Mg2CaBN3 (P63/mmc), -1.5% biaxial strain in the (0001) plane, other dimensions held / MACE-MPA-0 (machine-learned potential) / elastic strain energy 4.453 meV/atom / direction-averaged in-plane stress σ_ip (positive for tension) -3.397 GPa